DFT results

In experiments on FeTa2O6 (Pbcn), the density is 7.95 g/cm³ (ferrotantalite, mineral). columbite-type FeTa2O6 was studied in r2SCAN+U, where its convex hull distance ΔE_hull equals 7 meV atom⁻¹, its density equals 8.16 g cm⁻³ and its ΔE_f with SOC equals -2.856 eV atom⁻¹.
Within r2SCAN, Ag3Zn12Ga [P4/mmm] is found to have a bare conduction-electron plasma energy E_p of 8.66 eV, a smallest principal Drude plasma energy ħω_p of 7.95 eV, a first (lowest) plasmon energy of 11.50 eV, a LSPR quality factor −ε′/ε″ (λ = 633 nm) of 2.7, a solar absorptance of an opaque sample of 12 % and a light transmittance τ_v of a 10 nm layer of 20 %.